First-principles data

Crystal & Symmetry & Case & Theory & Result \\
\hline
hexagonal TaNbC₂(11-20) slab & #187 & 7.4 Å film & PBEsol & DOS near E_F (about ±0.2 eV) 0.523 states/eV per atom \\
tetragonal Th₂Cu(101) slab & #140 & 4.4 Å film & r2SCAN & DOS near E_F (about ±0.2 eV) 1.051 states/eV per atom \\
WC-type MoP & - & - & WC & DOS near E_F (about ±0.2 eV) 0.377 states/eV per atom; average Fermi velocity 6.404 10⁵ m/s \\
L12 LiAl₃(111) slab & - & 14.0 Å film & r2SCAN & DOS near E_F (about ±0.2 eV) 0.361 states/eV per atom \\
B2 ScRu(110) slab & - & 9.1 Å film & PW91 & DOS near E_F (about ±0.2 eV) 0.997 states/eV per atom \\
monoclinic HfVS₄ & #10 & - & LDA & DOS near E_F (about ±0.2 eV) 0.584 states/eV per atom; spin polarization near the Fermi level 53.21 %; max. atomic spin moment m_s 0.798 Bohr magnetons \\
α-ZrSi(100) slab & - & 14.0 Å film & PBEsol & DOS near E_F (about ±0.2 eV) 0.502 states/eV per atom \\
HfTiSi2 & P21/m & (010) surface, 7.4 Å film & PBEsol & DOS near E_F (about ±0.2 eV) 0.582 states/eV per atom \\